Computed values

At the GGA-PBEsol level, asymmetric Σ3 (44$\bar{5}$)/($\bar{2}$$\bar{2}$7) tilt boundary about [1$\bar{1}$0] in face-centred cubic copper (remark: the same calculation in r2SCAN missed its lab check) shows a grain boundary energy per unit area of 0.704 J/m^2.